Computed values

HSE06 gives the (001) surface of BaMnB2O5 in P21/c (ending in Mn over O, from the bulk band edges) an EA of 1.07 eV.
r2SCAN+rVV10 with HSE06 band edges gives a nitrogen substitutional on selenium (N_Se) in BaB₂Se₄ in Cccm (site 8l at 0.25 0.89 0) a zero-phonon line energy E_ZPL for capture of an electron by the defect with charge 0 of 1.58 eV, an E_rel (e⁻ capture at q = 0) of 0.38 eV, a mean energy of the phonons coupled to electron capture by a center of charge 0 of 43 meV, a classical electron capture barrier ΔE_b (initial charge 0) of 0.94 eV, a free-to-bound emission peak (radiative electron capture, initial q = 0) of 1.20 eV and a full width at half maximum of the emission band at 300 K for electron capture at charge 0 of 0.37 eV.
r2SCAN+U predicts that the (011̄8) facet of calcite-type chromium borate (outermost layer O, subsurface CrBO) has a surface relaxation Δz of the outer O atoms (relative to the slab center, outward positive) of 0.03 Å.
r2SCAN+rVV10 gives a substitutionally disordered alloy of (BiₓIr₁₋ₓ)₂Te₃ (x = 0.75) in R3̄m a cell volume per atom of 32.3 A^3/atom.